Simulation summary

We ran r2SCAN meta-GGA on orthorhombic NH₄CsF₂ [Pnma, No. 62] and found that its bulk modulus is 18 GPa.
When Cs2MgCl4 [Pnma] is calculated with r2SCAN+rVV10, the bulk modulus is 15 GPa.